According to r²SCAN, the (110) surface plane of Heusler ZrNi2In (Fm-3m) (slab thickness = 8.8 Å) has a surface energy of 1.62 J/m².

At the HSE06 level, the neutral Se vacancy in ordered Cd0.5Zn0.5Se0.5Te0.5 (R3m) (28-atom cell, chemical potentials of the pure elements) shows a formation energy of 2.91 eV.